Calculated properties

r2SCAN+rVV10//rev-vdW-DF2 gives surface decomposition of SiH2I2* to SiHI2* + H* on the Si termination of TaSi2(10-12) (remark: not checked against measurements) a ΔrE for separately adsorbed species of -0.51 eV.
PBEsol with a finer k-mesh on r2SCAN+rVV10 geometries gives a T-phase (P4mm) PbZr0.5Ti0.5O3 (001) layer between two grounded Cu (001) contacts (17 cation planes thick, ending in (Zr,Ti)O2, ordered alloy, fcc Cu strained to fit the film, abrupt single-domain model) (remark: the same calculation in HSE06 missed its lab check; a band edge may be pinned at the Fermi level) an electron SBH at the interface on the tail side of the polarization vector of 1.16 eV, an EC − EF at the interface that the polarisation points towards of 0.16 eV, a depth of the valence-band maximum below the electrode Fermi level (P away from the interface) of 1.24 eV and a p-type SBH (polarization into the interface) of 2.25 eV.
rev-vdW-DF2 predicts that adsorbed Ti(NH2)Cl4 on N/Ti-terminated TiN(100) (remark: this method missed its lab check) has an E_f (vs. Ti(s), HCl(g), NH3(g), H2(g)) of -8.96 eV.
r2SCAN with a full core hole predicts that an O atom (neighbours In at 2.04 Å (which has 5 O), In at 2.07 Å (5 O), In at 2.08 Å (5 O)) in amorphous indium gallium zinc oxide with an atomic ratio of In:Ga:Zn = 3:1:2 (defect-free, melt-quenched sample 3, broadened by 1 eV, energy scale aligned to the experimental peak of ZnO) (remark: not checked against measurements; a learned potential made the glass) has an oxygen K-edge photoabsorption cross section at peak 1 of 3 of 0.96 Mb, an oxygen K-edge photoabsorption cross section at peak 2 of 3 of 0.69 Mb and an O K-edge XAS peak height (absolute cross section, 3rd of 3 peaks) of 0.45 Mb.
transition-state theory on rev-vdW-DF2//r2SCAN+rVV10 gives the reaction GaCH3(g) + H* → GaH(CH3)* (insertion in a surface bond) at a surface Si atom on H-covered Si(110) (1.25 nm² cell) (remark: not checked against measurements) a log_10 r for barrier crossing from the gas phase (r in s⁻¹ per unoccupied site, p = 1 Torr, T = 400 °C) of -0.1, a log_10 r for barrier crossing from the gas phase (r in s⁻¹ per unoccupied site, p = 1 Torr, T = 600 °C) of 0.5, a log_10 r for barrier crossing from the gas phase (r in s⁻¹ per unoccupied site, p = 1 Torr, T = 800 °C) of 0.9, a log_10 r for barrier crossing from the gas phase (r in s⁻¹ per unoccupied site, p = 1 Torr, T = 1000 °C) of 1.2, a base-10 log of the elementary-step rate constant, in s⁻¹, from the adsorbed initial state at 400 °C of 7.8 and a base-10 log of the elementary-step rate constant, in s⁻¹, from the adsorbed initial state at 600 °C of 8.8.
PBEsol at r2SCAN's lattice gives the vacancy-hydrogen pair (V(In)–H(i)) in ZB indium phosphide (q = -2, C3v) a H-P bond distance at the defect in the 64-site cell with one k-point of 1.439 Å.
r2SCAN predicts that monoclinic Ga2O3 (β phase, C2/m) with a substitutional H density of 9.5×10²⁰/cm³ (1.67% of the O lattice sites) (periodic array of neutral dopants, site beside 3 Ga (1 of them tetrahedral), at the undoped r2SCAN lattice, a competing form, moved to the site beside 3 Ga (2 of them tetrahedral), site symmetry m) (remark: not checked against measurements) has an energy relative to the preferred form with site symmetry m of 0.19 eV, an average H nearest-neighbor distance of 1.967 Å, a d_min(H–NN) of 1.724 Å, a length of the longest bond between hydrogen and its nearest neighbours of 2.454 Å and a H off-centering distance of 0.30 Å.
LDA gives wurtzite-structure GaN with 8.33% of its cation sites occupied by Y ((0001) film, -3% epitaxial strain, one Ga44Y4N48 SQS supercell) (remark: not checked against measurements) a longitudinal acoustic velocity along c (open circuit) of 7.91 km s⁻¹.
DLPNO-CCSD(T)/CBS//B3LYP-D4 plus ωB97M-V/SMD solvation predicts that the aqueous cleavage of the Si-Sb bond of SiH2(OH)-SbH2 (a cluster model of antimony-doped silicon) by OH⁻ (3 further explicit waters, etchant at 1 mol/L, associative path) (remark: this method missed its lab check; the change with temperature is unreliable) has a log10 of the Eyring rate constant per bond (s⁻¹) at 80 °C and 1 M etchant of 3.6.
r2SCAN+rVV10 predicts that a 5-layer stack of WS2 in AbA CaC AbA BcB CbC stacking (stacking order: bottom → top, anions: uppercase) has a cell parameter a (kept at the isolated-layer value) of 3.173 Å.
r2SCAN+rVV10//rev-vdW-DF2 gives the reaction Ti(C6H6)* → Ti(cyclo[CCHCHCHCHCH])* + H* on Si-terminated C54-TiSi2(111) (remark: this method puts whole depositions too far uphill) a ΔrE for separately adsorbed species of 0.53 eV.
HSE06 gives missing O atom with S added, near the boundary of amorphous SiO2 on amorphous InGaZnO4 (at a depth of 1.3 Å in amorphous InGaZnO4 from interface 1) (remark: one site in one model) a net spin moment of the cell at charge +2 of 0.00 μB, a S–O bond length, the shortest bond of the S atom, in charge state +2 of 1.716 Å and a Q(S) from IAO analysis, charge state +2 of 0.10 e.